| Crystal | System | Functional | Result |
|---|---|---|---|
| gaseous PbOCl | name: chlorooxolead | ωB97X-D3(BJ) | Hirshfeld charge q(Pb) 0.58 e; Hirshfeld charge q(O) -0.30 e; Hirshfeld charge q(Cl) -0.28 e; Hirshfeld spin population on the Pb atom 0.00; Hirshfeld spin population on the O atom 0.97; Hirshfeld spin population on the Cl atom 0.03 |
| gaseous PbCl2⁻ | doublet, anion of: lead dichloride | ωB97X-D3(BJ) | Hirshfeld charge q(Pb) -0.06 e; Hirshfeld (stockholder) charge of each Cl atom -0.47 e; Hirshfeld spin population on the Pb atom 0.91; Hirshfeld spin population per Cl atom 0.05 |
| gaseous PbF⁺ | singlet, cation of: lead monofluoride | ωB97X-D3(BJ) | Hirshfeld charge q(Pb) 1.26 e; Hirshfeld charge q(F) -0.26 e |
| gaseous PbOCl2 | name: dichlorooxolead | ωB97X-D3(BJ) | Hirshfeld charge q(Pb) 0.74 e; Hirshfeld charge q(O) -0.41 e; Hirshfeld (stockholder) charge of each Cl atom -0.17 e |
| gaseous PbOF2 | name: difluorooxolead | ωB97X-D3(BJ) | Hirshfeld charge q(Pb) 0.95 e; Hirshfeld charge q(O) -0.38 e; Hirshfeld (stockholder) charge of each F atom -0.28 e |